Simulation summary

## YO (R-3m), element: Y
DFT (r2SCAN) results
mean screening shift of Y 3d5/2: 0.80 eV